| Compound | Case | Theory | Remark | Result |
|---|---|---|---|---|
| wurtzite AlN with Zn on 4.17% of the cation sites and O on 4.17% of the anion sites | stress-free, one quasi-random Al46Zn2N46O2 cell, single domain | LDA | not checked against measurements | e33 piezoelectric coefficient 1.62 C/m²; e31 piezoelectric coefficient -0.63 C/m²; e15 piezoelectric coefficient -0.36 C/m²; piezoelectric modulus e31,f of a laterally clamped film -1.13 C/m² |
| polar orthorhombic (Pca21) Hf0.5Zr0.5O2 with Er on 6.25% of the cation sites and compensating vacancies on 1.56% of the O sites | (111) film at -2% biaxial strain, one quasi-random Hf15Zr15Er2O63 cell, single domain, axis 1 the long one and 3 along the polarization as counted from fluorite | GGA-PBEsol | not checked against measurements | e33 piezoelectric coefficient -1.68 C/m²; e31 piezoelectric coefficient -0.79 C/m²; e32 piezoelectric coefficient -1.57 C/m²; e15 piezoelectric coefficient -0.08 C/m²; e24 piezoelectric coefficient 0.78 C/m² |
| polar o-phase Hf0.5Zr0.5O2 (Pca2_1) doped with Ca on 3.12% of cation sites, with 1.56% of the O sites vacant for charge compensation and a further 3.12% vacant uncompensated | fully relaxed, one Zr16Hf15CaO61 special quasirandom structure (SQS), single-domain, x_1 along the long axis and x_3 along P, with P referenced to fluorite | LDA | not checked against measurements | e33 piezoelectric coefficient -1.38 C/m²; e31 piezoelectric coefficient -0.72 C/m²; e32 piezoelectric coefficient -1.29 C/m²; e15 piezoelectric coefficient 0.02 C/m²; e24 piezoelectric coefficient 0.77 C/m² |
| polar o-Hf0.5Zr0.5O2 with 6.25% of the cations replaced by Ge | single-domain (001) epitaxial film at +1% in-plane biaxial strain, single Hf15Zr15Ge2O64 SQS, 1 ∥ long axis, 3 ∥ polarization defined relative to the fluorite phase | GGA-PBEsol | not checked against measurements | e33 piezoelectric coefficient -1.95 C/m²; e31 piezoelectric coefficient -2.84 C/m²; e32 piezoelectric coefficient -1.85 C/m²; e15 piezoelectric coefficient -0.57 C/m²; e24 piezoelectric coefficient 0.74 C/m² |
| wurtzite GaN alloyed with Gd at 16.7% of the cation sites | (0001) film, equibiaxial strain +2%, one SQS realization (Ga40Gd8N48), single polarization domain | r2SCAN+rVV10 | not checked against measurements | e33 piezoelectric coefficient 1.58 C/m²; e31 piezoelectric coefficient -0.42 C/m²; e15 piezoelectric coefficient -0.23 C/m²; piezoelectric modulus e31,f of a laterally clamped film -1.03 C/m² |
| wurtzite Al0.75Sc0.25N with Ca on 8.33% of the cation sites and Ti on 8.33% of the cation sites | stress-free, one quasi-random Al28Sc12Ti4Ca4N48 cell, single domain | LDA | not checked against measurements | e33 piezoelectric coefficient 2.74 C/m²; e31 piezoelectric coefficient -0.74 C/m²; e15 piezoelectric coefficient -0.27 C/m²; piezoelectric modulus e31,f of a laterally clamped film -2.78 C/m² |
| GaN (wurtzite), Be content 8.33% and Zr content 8.33% of cation sites | zero pressure, one Ga40Be4Zr4N48 SQS, single-domain state | r²SCAN | not checked against measurements | e33 piezoelectric coefficient 0.97 C/m²; e31 piezoelectric coefficient -0.41 C/m²; e15 piezoelectric coefficient -0.25 C/m²; piezoelectric modulus e31,f of a laterally clamped film -0.71 C/m² |
| Pca2₁ HfO2 with 9.38% Pb on cation sites, compensated by vacancies on 4.69% of O sites | fully relaxed, one Hf29Pb3O61 special quasirandom structure (SQS), single-domain, x_1 along the long axis and x_3 along P, with P referenced to fluorite | LDA | not checked against measurements | e33 piezoelectric coefficient -1.56 C/m²; e31 piezoelectric coefficient -1.52 C/m²; e32 piezoelectric coefficient -1.95 C/m²; e15 piezoelectric coefficient -0.20 C/m²; e24 piezoelectric coefficient 0.59 C/m² |
| HfO2, polar orthorhombic phase (Pca21) | monodomain (011) film at a biaxial strain of +2%, Voigt axes set with 1 on the long axis and 3 on the polarization vector counted from the fluorite structure | r2SCAN+rVV10 | not checked against measurements | e33 piezoelectric coefficient -1.67 C/m²; e31 piezoelectric coefficient -2.83 C/m²; e32 piezoelectric coefficient -1.82 C/m²; e15 piezoelectric coefficient -0.54 C/m²; e24 piezoelectric coefficient 0.54 C/m² |
| AlN (wurtzite), B content 16.7% and Y content 16.7% of cation sites | zero pressure, one Al32B8Y8N48 SQS, single-domain state | LDA | not checked against measurements | e33 piezoelectric coefficient 2.03 C/m²; e31 piezoelectric coefficient -0.49 C/m²; e15 piezoelectric coefficient -0.39 C/m²; piezoelectric modulus e31,f of a laterally clamped film -1.32 C/m² |
| Pca2₁ Hf0.5Zr0.5O2 with 3.12% Zn on cation sites, compensated by vacancies on 1.56% of O sites | single-domain (111) epitaxial film at 0% in-plane biaxial strain, single Zr16Hf15ZnO63 SQS, 1 ∥ long axis, 3 ∥ polarization defined relative to the fluorite phase | r²SCAN | not checked against measurements | e33 piezoelectric coefficient -1.25 C/m²; e31 piezoelectric coefficient -1.84 C/m²; e32 piezoelectric coefficient -1.65 C/m²; e15 piezoelectric coefficient -0.27 C/m²; e24 piezoelectric coefficient 0.64 C/m² |
| AlN (wurtzite), Li content 16.7% and P content 16.7% of cation sites | zero pressure, one Al32Li8P8N48 SQS, single-domain state | r2SCAN+rVV10 | not checked against measurements | e33 piezoelectric coefficient 1.69 C/m²; e31 piezoelectric coefficient -0.21 C/m²; e15 piezoelectric coefficient -0.15 C/m²; piezoelectric modulus e31,f of a laterally clamped film -0.79 C/m² |
| wurtzite GaN with Be on 2.08% of the cation sites and O on 2.08% of the anion sites | zero pressure, one Ga47BeN47O SQS, single-domain state | GGA-PBEsol | not checked against measurements | e33 piezoelectric coefficient 0.77 C/m²; e31 piezoelectric coefficient -0.36 C/m²; e15 piezoelectric coefficient -0.24 C/m²; piezoelectric modulus e31,f of a laterally clamped film -0.55 C/m² |
| Pca2₁ HfO2 with 6.25% Y on cation sites, compensated by vacancies on 1.56% of O sites | single-domain (001) epitaxial film at +2% in-plane biaxial strain, single Hf30Y2O63 SQS, 1 ∥ long axis, 3 ∥ polarization defined relative to the fluorite phase | r2SCAN+rVV10 | not checked against measurements | e33 piezoelectric coefficient -1.96 C/m²; e31 piezoelectric coefficient -2.72 C/m²; e32 piezoelectric coefficient -1.73 C/m²; e15 piezoelectric coefficient -0.53 C/m²; e24 piezoelectric coefficient 0.40 C/m² |
| wurtzite AlN with Mg on 25% of the cation sites and Ta on 12.5% of the cation sites | (0001) film at +2% biaxial strain, one quasi-random Al30Mg12Ta6N48 cell, single domain | LDA | not checked against measurements | e33 piezoelectric coefficient 3.22 C/m²; e31 piezoelectric coefficient -0.57 C/m²; e15 piezoelectric coefficient -0.17 C/m²; piezoelectric modulus e31,f of a laterally clamped film -3.23 C/m² |
| polar orthorhombic (Pca21) ZrO2 with Ca on 3.12% of the cation sites and Nb on 6.25% of the cation sites | fully relaxed, one Zr29Nb2CaO64 special quasirandom structure (SQS), single-domain, x_1 along the long axis and x_3 along P, with P referenced to fluorite | LDA | not checked against measurements | e33 piezoelectric coefficient -1.74 C/m²; e31 piezoelectric coefficient -1.30 C/m²; e32 piezoelectric coefficient -1.71 C/m²; e15 piezoelectric coefficient -0.18 C/m²; e24 piezoelectric coefficient 0.82 C/m² |